Simulation summary

| Formula | Symmetry | Functional | Remark | Formation energy referenced to the I4/mmm phases of Mg8Ga and In8Ga [meV/atom] |
|---|---|---|---|---|
| Mg6In2Ga | Immm | MS-PBEl | doubtful: it includes the strain energy of another functional's geometry | -97.62 |